First-principles data

compound & theory & Ti-N distance in the transition state (breaking bond) [Å] & magnitude of the transition state's imaginary frequency (rigid slab) [cm-1] & net Bader charge on the adsorbate in the transition state [e] & zero-point correction to the forward barrier [eV] \\
\hline
breakdown of Ti(NH₃)Cl already adsorbed on N/Ti-terminated TiN(100) into TiCl* and NH₃* & rev-vdW-DF2 & 2.68 & 114 & 0.21 & -0.02 \\